Calculated properties

| crystal | case | method | remark | result |
|---|---|---|---|---|
| Tl-doped 4H-SiC (P6₃mc, 1.56% of Si sites substituted, 7.6×10²⁰ cm⁻³) | neutral impurity under periodic boundary conditions, hexagonal-layer site surrounded by 4 C, site-symmetry group 3m, cell held at the undoped r2SCAN lattice, without spin-orbit coupling | HSE06 on r2SCAN geometries | not checked against measurements; another form is close in energy, and other methods may prefer it | change in energy on doping of the lowest minority-spin level arising from the splitting of the conduction band edge 0.010 eV; spectral weight, lowest split CBM level (minority spin) 28 %; ΔE_CBM (doped − undoped, 2nd-lowest sublevel, minority spin) 0.062 eV; spectral weight of the next-to-lowest minority-spin level formed by the splitting of the bottom of the conduction band 58 % |
| the reaction AlI3* → AlI2* + I* on Al/Ir-terminated IrAl(110) precovered with 7.8 Cl per nm² | 1.02 nm² cell | optB88-vdW//rev-vdW-DF2 | the same calculation in rev-vdW-DF2 missed its lab check on clean surfaces' barriers; the barrier may be too high, as the path starts above the reactants' lowest state; the saddle is mainly another motion than the bond's breaking; it binds differently on the clean surface | change in transition-state energy from the clean surface, with both energies relative to the gas 2.91 eV |